Calculated properties

With DFT-r2SCAN, we obtain for an O atom (bonded to 2 Ga and 1 Zn; 3.05 Å from the defect) at interstitial H (charge -1; as H on metal; nearest metals Zn at 1.7 Å, Zn at 1.8 Å, Zn at 3.5 Å, Ga at 3.6 Å and In at 3.7 Å) in low-density non-crystalline InGaZnO4 (mass density 5.24 g/cm³) (remark: not checked against measurements; a learned potential made the glass; usually not the lowest form at this charge; includes a lasting rearrangement of the glass; without the cell's charged background, about 0.2 eV higher per unit of positive charge; with the core hole its sign may differ) an initial-state oxygen 1s core-electron binding energy minus its mean value in the film without defects of 0.07 eV and a ΔE_B(O 1s, initial state) with respect to the same site in the defect-free cell of 0.02 eV. Calculations on an O atom (bonded to 2 In, 1 Ga and 1 Zn; 3.17 Å from the defect) at an O vacancy holding one H (charge -1; as H on metal; the missing O was bonded to 1 In, 1 Ga and 2 Zn; nearest metals In at 1.8 Å, Zn at 2.0 Å, Zn at 2.3 Å, Ga at 2.7 Å and Ga at 3.5 Å) in amorphous In-Ga-Zn-O (In:Ga:Zn = 2:1:1) with DFT-r2SCAN (remark: not checked against measurements; a learned potential made the glass; it may ionize in a larger cell; metals trap two of the electrons, and in HSE06 such forms are almost never as stable as charge +1; without the cell's charged background, about 0.2 eV higher per unit of positive charge; with the core hole its sign may differ) yield an initial-state oxygen 1s core-electron binding energy minus its mean value in the film without defects of 0.43 eV and a ΔE_B(O 1s, initial state) with respect to the same site in the defect-free cell of 0.06 eV.